Compound & Symmetry & Case & Method & Remark & Defect density threshold for 10% suppression of κ$_{ph}$ at T = 300 K [cm⁻³] & Defect density threshold for 50% suppression of κ$_{ph}$ at T = 300 K [cm⁻³] \\
\hline
AlN & - & Pb at the Al position (Pb$_{\mathrm{Al}}$), charge +1, no free-carrier scattering, averaged over directions & r2SCAN + T-matrix and Boltzmann transport & this method missed its lab check on dopants that give free carriers; the defect's scattering is probably a little low & 1.3e+18 & 3.9e+19 \\
4H-SiC & - & Sn at the C position (Sn$_{\mathrm{C}}$), 4H polytype, hexagonal (h) C site, charge +2, no free-carrier scattering, averaged over directions & PBEsol (partly with r2SCAN force constants) + T-matrix and Boltzmann transport & the same calculation in r2SCAN missed its lab check on dopants that give free carriers; the defect's scattering is probably a little low; rough, as its electronic state depends on the k-points; the force constants are rough; sensitive to a small gap between the defect's levels & 8.3e+17 & 1.6e+19 \\
ZnInGaO$_4$ & R3m, no. 160 & O vacancy, ordered model, (3 Ga + 1 Zn)-coordinated O site, charge +2, no free-carrier scattering, averaged over directions & r2SCAN + T-matrix and Boltzmann transport & this method missed its lab check on dopants that give free carriers; the defect's scattering is probably a little low; the change in the bonds probably reaches beyond the atoms calculated; the real, disordered material conducts heat much less well; a lower structure may have been missed; this charge state may not be the stable one & 3.7e+19 & 6.7e+20 \\
C & Fd-3m, no. 227 & As interstitial (As$_{\mathrm{i}}$), charge +1, 2 unpaired electrons, no free-carrier scattering & r2SCAN + T-matrix and Boltzmann transport & this method missed its lab check on dopants that give free carriers; leaves out scattering by the defect's spin or reorientation & 7.7e+17 & 1.1e+19 \\
Si & - & Cl interstitial (Cl$_{\mathrm{i}}$), charge +1, no free-carrier scattering & r2SCAN + T-matrix and Boltzmann transport & this method missed its lab check on dopants that give free carriers; rough, as an atom is too loosely held to be harmonic & 1e+19 & 1.6e+20 \\